r2SCAN+rVV10 predicts that the etch step (*N)3SiF + H(g) → (*N)2SiF• + *NH (H• breaking the Si-N back bond, from the N side) on a-Si3N4 slab carrying 4.3 F and 4.3 NH per nm² of surface (at a site with one Si that starts bonded to F at 1.58, N at 1.73, N at 1.77 and N at 1.80 Å, whose 1.73 Å bond breaks, 1.16 nm² cell) (remark: one patch of a glass that a learned potential made; one site of one small amorphous model; the surface is metastable, as it has a lower form) has a highest occupied level of the slab (before the step, relative to vacuum) of -6.24 eV and a lowest unoccupied level of the slab (before the step, relative to vacuum) of -2.20 eV.
r2SCAN+rVV10 predicts that the etch step (*O)2SiF2 + FNO(g) → (*O)SiF3 + *ONO (FNO breaking the Si-O back bond; once the site has reacted with 1 HF) on amorphous SiO2 with 4.1 F per nm² (at the Si that starts bonded to F at 1.56, F at 1.57, O at 1.60 and O at 1.60 Å, whose 1.60 Å bond breaks, 1.45 nm² cell) (remark: one edge is a state of the slab's back; one patch of a glass that a learned potential made; one site of one small amorphous model; the surface is metastable, as it has a lower form) has a highest occupied level of the slab (before the step, relative to vacuum) of -8.84 eV and a lowest unoccupied level of the slab (before the step, relative to vacuum) of -2.33 eV.